Calculated properties

ordered Hf₀.₅Zr₀.₅O₂ in Pc, No. 7, La_Zr-W_Hf associate, polar orthorhombic phase, Hf and Zr in alternate (001) planes, charge 0, spin 1/2, about C1 symmetry, nucleus: W with 7 O at 1.85 to 2.28 Å, part of the defect and with the most spin by PBEsol on HSE06 geometries (remark: transition-metal guests' couplings missed their lab check; much of the isotropic part may be the PAW potential's error; the PAW potential made test molecules' isotropic parts too large; the orbital term is left out, and may be large; the isotropic part lacks core polarization) => isotropic component of the ¹⁸³W hyperfine interaction -111 MHz
β-Ga2O3 in C2/m, In on Ga's site next to a vacancy of Ga, charge -1, spin 1, on the Ga site with 4 O at a mean 1.84 Å and the Ga site with 6 O at a mean 2.00 Å, about Cs symmetry, nucleus: O with 4 Ga at 1.87 to 2.09 Å, 2.74 Å from the atom with the most spin, mean of 2 alike by PBEsol on HSE06 geometries => a_iso(¹⁷O) -1.09 MHz, ¹⁷O anisotropic HFCC A_aniso (A∥ = A_iso + 2A_aniso) -3.55 MHz, ¹⁷O quadrupolar coupling constant C_Q -2.04 MHz, ∫(ρ↑ − ρ↓) dV over the atom's Voronoi cell 0.041 electrons